Simulation summary

Pd3Pt4In (space group I4/mmm) by r2SCAN -> average Bader charge of Pd 0.05 e, average Bader charge of Pt -0.31 e, average Bader charge of In 1.08 e
Hf5VN6 (space group C2/m) by r2SCAN -> average Bader charge of Hf 2.09 e, average Bader charge of V 1.42 e, average Bader charge of N -1.98 e
LiSr2RuN4 (space group P21/m) by r2SCAN -> average Bader charge of Li 0.88 e, average Bader charge of Sr 1.51 e, average Bader charge of Ru 1.54 e, average Bader charge of N -1.36 e
Mg₂MnCr₃S₈ (space group R3̄m, no. 166) by r2SCAN -> average Bader charge of Mg 1.67 e, average Bader charge of Mn 1.36 e, average Bader charge of Cr 1.44 e, average Bader charge of S -1.13 e
Cs₂CdBr₃Cl (space group Immm, no. 71) by r²SCAN+rVV10 -> average Bader charge of Cs 0.85 e, average Bader charge of Cd 1.13 e, average Bader charge of Br -0.71 e, average Bader charge of Cl -0.73 e
Ru₄ZnP₂ (space group Pnma, no. 62) by r2SCAN -> average Bader charge of Ru -0.03 e, average Bader charge of Zn 0.46 e, average Bader charge of P -0.16 e
Na₂AgUCl₈ (space group P2/m, no. 10) by r²SCAN+U -> average Bader charge of Na 0.90 e, average Bader charge of Ag 0.61 e, average Bader charge of U 2.54 e, average Bader charge of Cl -0.62 e
Ba₃In₂(PO₄)₄ (space group P2₁/c, no. 14) by r2SCAN -> average Bader charge of Ba 1.69 e, average Bader charge of In 2.12 e, average Bader charge of P 3.87 e, average Bader charge of O -1.55 e
BiGaTi₂S₆ (space group P2₁/m, no. 11) by r2SCAN -> average Bader charge of Bi 1.34 e, average Bader charge of Ga 1.32 e, average Bader charge of Ti 1.73 e, average Bader charge of S -1.02 e
Fe3Te2 (space group Ibam) by r²SCAN+rVV10 -> average Bader charge of Fe 0.34 e, average Bader charge of Te -0.51 e
Ti₃NiPd₃ (space group C2/m, no. 12) by r2SCAN -> average Bader charge of Ti 1.34 e, average Bader charge of Ni -0.76 e, average Bader charge of Pd -1.09 e
Y₂Co₂SnC (space group Immm, no. 71) by r2SCAN -> average Bader charge of Y 1.72 e, average Bader charge of Co -0.67 e, average Bader charge of Sn -0.65 e, average Bader charge of C -1.45 e
PrAs (space group Fm3̄m, no. 225) by r²SCAN+rVV10 -> average Bader charge of Pr 1.68 e, average Bader charge of As -1.68 e
Tl₂CdU₂Se₆ (space group C2/m, no. 12) by r²SCAN+rVV10 -> average Bader charge of Tl 0.59 e, average Bader charge of Cd 0.90 e, average Bader charge of U 1.94 e, average Bader charge of Se -0.99 e
La₅Pt₅Au₂ (space group C2/m, no. 12) by r2SCAN -> average Bader charge of La 1.59 e, average Bader charge of Pt -1.25 e, average Bader charge of Au -0.85 e
GaHf₆N₃ (space group P2₁/m, no. 11) by r2SCAN -> average Bader charge of Ga -1.57 e, average Bader charge of Hf 1.24 e, average Bader charge of N -1.96 e
FrPbSb (space group C2/m, no. 12) by r²SCAN+rVV10 -> average Bader charge of Fr 0.71 e, average Bader charge of Pb 0.11 e, average Bader charge of Sb -0.82 e
Sr4Hf3SnO12 (space group P-1) by r2SCAN -> average Bader charge of Sr 1.62 e, average Bader charge of Hf 2.68 e, average Bader charge of Sn 2.57 e, average Bader charge of O -1.43 e
Np4Ru7Ge6 (space group Im-3m) by r2SCAN -> average Bader charge of Np 1.43 e, average Bader charge of Ru -0.53 e, average Bader charge of Ge -0.33 e
CsBaNbO4 (space group P21/m) by r²SCAN+rVV10 -> average Bader charge of Cs 0.87 e, average Bader charge of Ba 1.59 e, average Bader charge of Nb 2.58 e, average Bader charge of O -1.26 e
C₁₂H₁₁ClN₄O (space group P1̄, no. 2) by r²SCAN+rVV10 -> average Bader charge of C 0.42 e, average Bader charge of H 0.14 e, average Bader charge of O -1.18 e, average Bader charge of N -1.30 e, average Bader charge of Cl -0.18 e
Ba₂U₃S₉ (space group C2/c, no. 15) by r²SCAN+rVV10 -> average Bader charge of Ba 1.52 e, average Bader charge of U 2.16 e, average Bader charge of S -1.06 e
LaNi₃Al₉ (space group R32, no. 155) by r2SCAN -> average Bader charge of La 1.19 e, average Bader charge of Ni -3.39 e, average Bader charge of Al 1.07 e
SrLa₂Pd₉ (space group R3̄m, no. 166) by r2SCAN -> average Bader charge of Sr 1.41 e, average Bader charge of La 1.50 e, average Bader charge of Pd -0.49 e